First-principles data

When the etch step (*Ge)GeBr3 + HCl(g) → *GeH + GeBr3Cl(g) (HCl breaking the last Ge-Ge back bond) on Ge(111) with a single hydrogen atom chemisorbed on each first-layer germanium atom (supercell cross-section 1.25 nm²) is calculated with HSE06-D3(BJ)//r2SCAN+rVV10 (remark: its k-points omit Γ, so the gap may be too wide), the lowest unoccupied energy level of the slab relative to vacuum after the reaction step and removal of any gaseous product is -3.06 eV.